Computed values

## clean (111) facet of Cu, reaction Si2Cl6 → Si2Cl5* + Cl* at a full inhibitor layer of butanethiol (bound by BuSH → C4H9S* + ½ H2; 6.1 per nm²), less one molecule per cell,, cell footprint 1.48 nm²
r²SCAN+rVV10 results
remark: the inhibitors move aside, over an unknown barrier
shorter of the two Si-Cl distances involved in the reaction at the transition state: 2.06 Å
reacting Si-Cl distance at the transition state (longer of two): 2.22 Å
Si–Cu distance between the reacting atoms in the transition state: 2.71 Å
Cl–Cu distance between the reacting atoms in the transition state: 3.05 Å

## amorphous-like RuO2 layer on Ru(0001) with 3.8 surface OH per nm² (modelling Ru's native oxide), reaction O-[C3H9Si]* + HfCl4 → O-HfCl3* + [C3H9Si]Cl at a full inhibitor layer of (dimethylamino)trimethylsilane (bound by SiMe3(NMe2) + H* → SiC3H9* + C2H7N; 2.5 per nm²), cell footprint 1.57 nm²
r²SCAN+rVV10 results
remark: one patch of a glass that a learned potential made
Si–Cl distance between the reacting atoms in the transition state: 2.38 Å
Hf–O distance between the reacting atoms in the transition state: 2.14 Å
Si–O distance between the reacting atoms in the transition state: 2.10 Å
Hf–Cl distance between the reacting atoms in the transition state: 2.57 Å

## OH-terminated amorphous SiO2 (4.1 OH nm⁻²), reaction O-[C4H12NSi]* + TiCl4 → O-TiCl3* + [C4H12NSi]Cl at a full inhibitor layer of bis(dimethylamino)dimethylsilane (bound by SiMe2(NMe2)2 + H* → SiC4H12N* + C2H7N; 2.1 per nm²), less one molecule per cell,, cell footprint 1.45 nm²
r²SCAN+rVV10 results
remark: one patch of a glass that a learned potential made; the reference layer relaxed to a lower form; the slab has a lower form
Si–Cl distance between the reacting atoms in the transition state: 2.59 Å
Ti–O distance between the reacting atoms in the transition state: 2.08 Å
Si–O distance between the reacting atoms in the transition state: 2.18 Å
Ti–Cl distance between the reacting atoms in the transition state: 2.41 Å

## Cu2O(100) with 5.6 bridging OH per nm² (a model of copper's native oxide), reaction O-[C4H12NSi]* + MoCl5 → O-MoCl4* + [C4H12NSi]Cl at a full inhibitor layer of bis(dimethylamino)dimethylsilane (bound by SiMe2(NMe2)2 + H* → SiC4H12N* + C2H7N; 1.4 per nm²), less one molecule per cell,, 1.43 nm² cell
r²SCAN+rVV10 results
Si–Cl distance between the reacting atoms in the transition state: 2.32 Å
Mo–O distance between the reacting atoms in the transition state: 2.09 Å
Si–O distance between the reacting atoms in the transition state: 2.09 Å
Mo–Cl distance between the reacting atoms in the transition state: 2.43 Å

## amorphous Al2O3 with 7.2 OH per nm², reaction O-[C4H12NSi]* + WCl5 → O-WCl4* + [C4H12NSi]Cl at a full inhibitor layer of bis(dimethylamino)dimethylsilane (bound by SiMe2(NMe2)2 + H* → SiC4H12N* + C2H7N; 1.8 per nm²), less one molecule per cell,, 1.11 nm² cell
r²SCAN+rVV10 results
remark: an unconfirmed saddle; one patch of a glass that a learned potential made; other bonds change too; the slab has a lower form
Si–Cl distance between the reacting atoms in the transition state: 2.20 Å
W–O distance between the reacting atoms in the transition state: 1.79 Å
Si–O distance between the reacting atoms in the transition state: 2.03 Å
W–Cl distance between the reacting atoms in the transition state: 2.62 Å

## amorphous WO3 with 4.1 × 10¹⁴ OH/cm² (model of W native oxide), reaction O-[C3H9Si]* + MoCl5 → O-MoCl4* + [C3H9Si]Cl at a full inhibitor layer of (dimethylamino)trimethylsilane (bound by SiMe3(NMe2) + H* → SiC3H9* + C2H7N; 2.7 per nm²), cell footprint 1.46 nm²
r²SCAN+rVV10 results
remark: a surface atom is drawn up, over an unknown barrier; an unconfirmed saddle; one patch of a glass that a learned potential made
Si–Cl distance between the reacting atoms in the transition state: 2.60 Å
Mo–O distance between the reacting atoms in the transition state: 1.97 Å
Si–O distance between the reacting atoms in the transition state: 2.06 Å
Mo–Cl distance between the reacting atoms in the transition state: 2.36 Å

## OH-terminated amorphous HfO2 (6.7 OH nm⁻²), reaction O-[C3H9Si]* + HfCl4 → O-HfCl3* + [C3H9Si]Cl at a full inhibitor layer of (dimethylamino)trimethylsilane (bound by SiMe3(NMe2) + H* → SiC3H9* + C2H7N; 2.5 per nm²), cell footprint 1.19 nm²
r²SCAN+rVV10 results
remark: one patch of a glass that a learned potential made
Si–Cl distance between the reacting atoms in the transition state: 2.54 Å
Hf–O distance between the reacting atoms in the transition state: 2.03 Å
Si–O distance between the reacting atoms in the transition state: 2.32 Å
Hf–Cl distance between the reacting atoms in the transition state: 2.48 Å

## OH-terminated amorphous Ta2O5 (4.7 OH nm⁻²), reaction O-[C4H12NSi]* + MoO2Cl2 → O-MoO2Cl* + [C4H12NSi]Cl at a full inhibitor layer of bis(dimethylamino)dimethylsilane (bound by SiMe2(NMe2)2 + H* → SiC4H12N* + C2H7N; 3.1 per nm²), less one molecule per cell,, cell footprint 1.27 nm²
r²SCAN+rVV10 results
remark: one patch of a glass that a learned potential made; the slab has a lower form
Si–Cl distance between the reacting atoms in the transition state: 2.30 Å
Mo–O distance between the reacting atoms in the transition state: 2.00 Å
Si–O distance between the reacting atoms in the transition state: 1.99 Å
Mo–Cl distance between the reacting atoms in the transition state: 2.83 Å